{"compound": "the aqueous cleavage of the Si-O bond of C6H18O3Si3 (SMILES C[Si]1(C)O[Si](C)(C)[O:2][Si:1](C)(C)O1, between its mapped atoms) by water", "system": "3 further explicit waters, in pure water, direct path with no adduct", "method": "ωB97M-V/SMD//B3LYP-D4", "remark": "this method missed its lab check", "Gibbs energy barrier at 25 °C (largest rise from the reactants or any minimum reached first) [kJ/mol]": 142.4, "log10 of the Eyring rate per bond in s⁻¹ (25 °C, in pure water)": -12.2}
{"compound": "the aqueous cleavage of the Ti-O bond of Ti(OH)2F-OTi(OH)3 (a cluster model of TiO2) by HF2⁻", "system": "3 further explicit waters, etchant at 1 mol/L, a path on which the metal first binds the new group", "method": "ωB97M-V/SMD//B3LYP-D4", "remark": "this method missed its lab check; the metal has fewer neighbors than in many solids, so may react far more easily than its film; the metal may hold too few waters; ωB97M-V's barriers on metals are below measured ones; forms with a further bridge, which can be much lower, were left out", "Gibbs energy barrier at 25 °C (largest rise from the reactants or any minimum reached first) [kJ/mol]": 62.3, "log10 of the Eyring rate per bond in s⁻¹ (25 °C, 1 mol/L of etchant)": 1.9}